Simulation summary

## Hf<sub>2</sub>Mn<sub>3</sub>Ir [R-3m, No. 166], -1% isotropic strain within the (11-20) plane
optPBE-vdW results
remark: not the ground state
magnetic moment: 0.73 Bohr magnetons per atom

## ZrTiPbO<sub>2</sub> [Cmcm, No. 63]
MACE-MPA-0 (machine-learned potential) results
S-wave velocity of the polycrystalline material: 1.345 km/s
elastic-constant Debye temperature T<sub>D</sub>: 182.6 K